crystal  system  functional  remark  result
gaseous Si(NMe2)2(OH)  name: bis(dimethylamido)(hydroxo)silicon  ωB97M-V//ωB97X-D3(BJ)  not checked against measurements  vertical ionization energy 6.79 eV; adiabatic ionization energy 5.29 eV; vertical electron affinity 0.40 eV; adiabatic electron affinity 1.20 eV; anion vertical detachment energy 1.98 eV
gaseous SnMe3(OiPr)  name: isopropoxotrimethyltin  ωB97M-V//ωB97X-D3(BJ)  not checked against measurements  vertical ionization energy 8.95 eV; adiabatic ionization energy 8.39 eV